Task: estimate the rev-vdW-DF2 result for Ti2NbVGe8 [C222] (remark: doubtful: it includes the strain energy of another functional's geometry).
Answer: energy relative to the composition-weighted average of TiVGe4 and TiNbGe4 in their F222 forms 0.223 meV per atom